Formula & Symmetry & Case & Theory & Valence band maximum below the vacuum level [eV] \\
\hline
orthorhombic Mo1 O6 Te1 Zn1(013) surface & P2$_{1}$2$_{1}$2 & top layer half a layer of O, then half a layer of Te, O (out of ZnO$_{2}$), half a layer of O, Mo, O, O, half a layer of O, ZnO (out of ZnO$_{2}$), half a layer of Te, ZnO$_{2}$, half a layer of O and Mo, from the bulk band edges & r²SCAN+rVV10 & 7.1 \\